Calculated properties

amorphous SiO₂ with 4.1 OH/nm², band of the bend of OH bonded to Ru and Si (mixed with the bend of OH bonded to Si; one mode per cell) at the reacting site before the step O-H* + O-Ru(EtCp)* → (O)2Ru* + EtCpH (earlier: Ru(EtCp)(dmpd) binds at O-H and loses dmpd as Hdmpd; dmpd = 2,4-dimethylpentadienyl), cell covering 1.5 square nanometres by rev-vdW-DF2 (remark: not checked against measurements; one small patch, and a learned potential made the glass) => infrared intensity (per cell, field normal to the surface) 1.6 km/mol
β-Si₃N₄(0001) surface terminated with 6.0 NH₂ and 6.0 NH per nm², band of the N-H stretch of weakly hydrogen-bonded NH bonded to two Si (one mode per cell) at the reacting site after the step Ru(dmbd)(CO)3 → Ru(dmbd)(CO)2* + CO (dmbd = 2,3-dimethylbutadiene), cell covering 1.5 square nanometres by r²SCAN+rVV10 (remark: not checked against measurements; the product may have lower forms) => infrared intensity (per cell, field normal to the surface) 5.6 km/mol
Si(001)-2×1 with adsorbed H on all spectator sites, band of the Si-H stretch of SiH3 bonded to Si (mixed with the Si-H stretch of SiH3 bonded to C; one mode per cell) at the reacting site after the step Si2H6(g) → SiH3* + SiH3* (at the two atoms of one dimer (bare Si and bare C)), cell covering 2.4 square nanometres by rev-vdW-DF2 (remark: not checked against measurements; the product may have lower forms) => infrared intensity (per cell, field normal to the surface) 5.2 km/mol
amorphous InGaZnO₄ with 6.9 OH/nm², band of the O-H stretch of OH bonded to Ga (one mode per cell) at the reacting site after the step O-SiH3* + H2O → O-SiH2(OH)* + H2 (earlier: SiH3(NiPr2) binds at O-H and loses NiPr2 as HNiPr2), cell covering 1.2 square nanometres by PBEsol (remark: not checked against measurements; one small patch, and a learned potential made the glass; the product may have lower forms; rough, from few k-points) => infrared intensity (per cell, summed over both in-plane directions) 76 km/mol